DFT results

1. KFe2As2 (I4/mmm, No. 139), (101) facet, 3.6 Å film: GGA-PBEsol DOS near E_F (about ±0.2 eV) 0.698 states/eV per atom, spin polarization ratio near the Fermi energy -72.00 %, maximum atom-resolved spin moment 2.117 Bohr magnetons